Simulation summary

Al4GeO8(001) slab (space group C2/m, no. 12), 15.2 Å thick layer
functional: PBE
E_surf: 1.41 J m-2

Pb6S5Se(100) slab (space group C2/m, no. 12), 6.3 Å thick layer
functional: PBEsol
E_surf: 0.67 J m-2

Bi2O2Te(101) slab (space group I4/mmm, no. 139), 3.8 Å thick layer
functional: PBEsol
E_surf: 0.43 J m-2

Bi2Sb2S3Te3 (space group Cm), (010) surface, 8.3 Å film
functional: r²SCAN
remark: doubtful: it includes the strain energy of another functional's geometry
E_surf: 0.19 J m-2

LaHg2(11-20) slab (space group P6/mmm, no. 191), 12.5 Å thick layer
functional: LDA
E_surf: 1.12 J m-2

PbSi2C3 (space group Imm2), (100) surface, 4.9 Å film
functional: PW91
remark: doubtful: it includes the strain energy of another functional's geometry
E_surf: 1.93 J m-2

GeSiO4 (space group Cmmm), (010) surface, 12.4 Å film
functional: PBE
E_surf: 0.89 J m-2

CuZnSe2 (space group R3m), (11-20) surface, 5.8 Å film
functional: MACE-MPA-0 (machine-learned potential)
E_surf: 0.36 J m-2

FeCoO2 (space group P4/mmm), (110) surface, 4.2 Å film
functional: MACE-MPA-0 (machine-learned potential)
remark: not the ground state
E_surf: 0.75 J m-2

Al3NPAs(11-20) slab (space group P3m1, no. 156), 7.3 Å thick layer
functional: PBEsol
E_surf: 0.42 J m-2

CdZnSSe (space group R3m), (11-20) surface, 8.1 Å film
functional: PBEsol+D3(BJ)
remark: doubtful: it includes the strain energy of another functional's geometry
E_surf: 0.64 J m-2

Al2NP(11-20) slab (space group P3m1, no. 156), 7.0 Å thick layer
functional: PET-OMat-S (machine-learned potential)
E_surf: 0.38 J m-2